First-principles data

When NiO (rocksalt, Fm-3m) is measured, the hole mass is 6 m_e. We ran PBEsol on NiO (space group R-3m) (remark: doubtful) and found that its hole eff. mass (directional harmonic avg.) is 0.904 mₑ.